Computed values

Within r2SCAN+rVV10, CuBiSeTe (R-3m) (remark: doubtful: it includes the strain energy of another functional's geometry) is found to have an energy of formation of -0.21 eV/atom.
Ir2Lu5 (001) (C2/c) (7.0 Å thin film) was studied in DFT (r2SCAN), where its surface energy equals 1.39 J/m2.
V9Te5Se3 (P1) was studied in DFT (r2SCAN) (remark: doubtful: the cells may differ in a second way, such as a distortion that only some of them made, so their differences needn't come from the stated change), where its density of states within about 0.4 eV of the Fermi level equals 0.621 states/eV per atom.
LaSrSi3 (Cmcm) was studied in hybrid DFT (HSE06) (remark: doubtful: it includes the strain energy of another functional's geometry), where its energy of formation equals -0.59 eV/atom.
Within DFT-PBEsol, Mo2TaCN2 (11-20) (P-6m2) (4.3 Å thin film) is found to have a work function of 4.22 eV.
Within DFT-PBEsol, a (010)-oriented film of Au4PdSc (roughly 9 angstroms thick, using the ordered phase's crystallographic axes) is found to have a lattice constant a of 5.008 Å, a lattice constant b of 5.035 Å, a mean distance to the nearest neighbour of 2.799 Å and a height between the outermost atoms of 7.112 Å.
Nb2Ta2CN3 (11-20) (P-3m1) (7.7 Å thin film) was studied in DFT (r2SCAN), where its density of states within about 0.2 eV of the Fermi level equals 0.453 states/eV per atom.
Within DFT-PBEsol, WVGeSi3 (010) (Amm2) (6.8 Å thin film) is found to have a mean distance to the nearest neighbour of 2.525 Å, a distance between the film's outermost nuclei of 4.971 Å and a shortest distance between two atoms of 2.469 Å.
Within optPBE-vdW, Os substituting for Fe in ScFeSi (P4/nmm) (1 in 8) (remark: doubtful: it includes the strain energy of another functional's geometry) is found to have a substitution energy of 0.20 eV.
Within rVV10, a two-dimensional crystal of Mo2S3Te (C2/m) (layer count 2) (remark: doubtful) is found to have a mean electron mass of 0.69 m_e.
PdPtLa2P2 (Amm2) was studied in DFT-PBEsol, where its volume equals 20.5 Å³/atom.
A two-dimensional crystal of CuSO4 (P21/m) (layer count 2) was studied in r2SCAN+D3(BJ) (remark: not the ground state), where its ionization energy equals 7.72 eV.